DFT-r2SCAN run on ScCu4Be in P-6m2 finished: D_calc = 6.50 g/cm^3, ΔE vs. competing phases = 84 meV/atom, E_coh per atom = 4.02 eV/atom, density of states at the Fermi level = 0.60 per eV per atom
r²SCAN+rVV10 run on MgIn2Se4 in R-3m finished: D_calc = 4.98 g/cm^3, ΔE vs. competing phases = -11 meV/atom, E_coh per atom = 3.47 eV/atom
DFT-r2SCAN run on La2CuO3F2 in Cccm finished: D_calc = 6.72 g/cm^3, E_coh per atom = 5.97 eV/atom
DFT-r2SCAN run on Rb2Gd4Cu4S9 in C2/m finished: D_calc = 5.30 g/cm^3, ΔE vs. competing phases = 5 meV/atom, E_coh per atom = 4.77 eV/atom
vdW-DF-cx run on PoSe2 in P-3m1 finished: D_calc = 7.22 g/cm^3, ΔE vs. competing phases = -67 meV/atom
DFT-PBE run on Sc2ZrO4S in P63/mmc finished: D_calc = 4.49 g/cm^3, ΔE vs. competing phases = 34 meV/atom, E_coh per atom = 6.89 eV/atom
r²SCAN+U run on MgCr2O4 in Fd-3m finished: D_calc = 4.39 g/cm^3; vs experimental value: density = 4.43 g/cm³
r²SCAN+rVV10 run on AcAuN in C2/m finished: D_calc = 11.06 g/cm^3, ΔE vs. competing phases = 108 meV/atom, E_coh per atom = 5.02 eV/atom
DFT-r2SCAN run on GdPt2B2C in I4/mmm finished: D_calc = 12.42 g/cm^3, ΔE vs. competing phases = 37 meV/atom, E_coh per atom = 6.59 eV/atom, density of states at the Fermi level = 0.35 per eV per atom
r²SCAN+rVV10 run on B2 FeSi finished: D_calc = 6.91 g/cm^3, ΔE vs. competing phases = -26 meV/atom, E_coh per atom = 5.17 eV/atom, density of states at the Fermi level = 0.13 per eV per atom; vs experimental value: FeSi (P213): density = 6.1 g/cm³
DFT-r2SCAN run on YCuSb2 in P4/nmm finished: D_calc = 7.19 g/cm^3, ΔE vs. competing phases = 0 meV/atom, E_coh per atom = 3.98 eV/atom, density of states at the Fermi level = 0.30 per eV per atom
DFT-PBE run on Li5Mn7Ge4 in P-43m finished: D_calc = 5.67 g/cm^3, ΔE vs. competing phases = 64 meV/atom, E_coh per atom = 3.28 eV/atom, density of states at the Fermi level = 0.27 per eV per atom
DFT-PBE run on Gd2YO3Cl3 in Pmmn finished: D_calc = 5.84 g/cm^3, ΔE vs. competing phases = 27 meV/atom, E_coh per atom = 5.87 eV/atom
DFT-PBE run on GaTeI in Pnnm finished: D_calc = 3.97 g/cm^3, ΔE vs. competing phases = -25 meV/atom, E_coh per atom = 2.55 eV/atom; vs experimental value: GaTeI (phase not stated): density = 4.75 g/cm³
DFT-PBEsol run on Ti3CrFe4 in Im-3m finished: D_calc = 7.25 g/cm^3, density of states at the Fermi level = 1.34 per eV per atom
DFT-PBE run on LiAg3Mn2O6 in C2/m finished: D_calc = 6.35 g/cm^3, ΔE vs. competing phases = -37 meV/atom, E_coh per atom = 4.21 eV/atom